Calculated properties

1. 4H-SiC (P63mc), interstitial F, 4H polytype, charge -1, no free-carrier scattering, 1e20 defects/cm³, averaged over directions: PBEsol (partly with r²SCAN force constants) + T-matrix and Boltzmann transport (remark: the same calculation in r2SCAN missed its lab check on dopants that give free carriers; the defect's scattering is probably a little low; from a small supercell, whose images affect the defect strongly) κ_lat at room temperature with defect-induced IFC changes alone (defect mass set to zero) 330 W/m·K